DFT results

PBEsol run on titanium bismuth scandium oxide TiBi2ScO6 in R3 (remark: without LO-TO splitting) finished: highest phonon wavenumber at q = 0 (without LO–TO splitting) = 667 cm^-1